Computed values

| Formula | System | Theory | Remark | Result |
|---|---|---|---|---|
| the Σ21 (111) twist grain boundary in rock-salt TiN | - | PBEsol + Landauer transport | the same calculation in r2SCAN missed its lab check on pure metals' clean boundaries | areal resistance 0.913 fΩ m²; electron reflection coefficient R (mean) 54.7 %; G/A (Landauer) 0.5987 ×10¹⁵ S/m² |
| Ru-rich (2 1 0) antiphase boundary with displacement vector 1/2[1 -1 1] in CsCl-type RuAl | - | r2SCAN + Landauer transport | this method missed its lab check on pure metals' clean boundaries | areal resistance 1.91 fΩ m²; electron reflection coefficient R (mean) 71.9 %; G/A (Landauer) 0.3762 ×10¹⁵ S/m² |
| asymmetric 52.2° grain boundary (3 -4 0)/(2 -11 10) (Σ75) in bcc Ta | - | r2SCAN + Landauer transport | this method missed its lab check; may depend on the cell's size; may not be converged | areal resistance 0.797 fΩ m²; ⟨R⟩ for electrons impinging from the (3 -4 0) grain 57.8 %; ⟨R⟩ for electrons impinging from the (2 -11 10) grain 57.6 %; G/A (Landauer) 0.7245 ×10¹⁵ S/m² |
| hcp/bcc Os(0001)/W(110) heterointerface | bottom-up sequence, lattice matching 15:14 (surface cells), largest strain 1%, in-plane rotation of close-packed rows 11° per successive crystal | PBEsol with spin–orbit coupling + Landauer transport | the same calculation in r2SCAN missed its lab check; an idealized interface | areal resistance 1.35 fΩ m²; ⟨R⟩ for electrons impinging from the bottom Os lead 69.3 %; average electron reflection coefficient, incident from the top W 44.8 %; G/A (Landauer) 0.4214 ×10¹⁵ S/m² |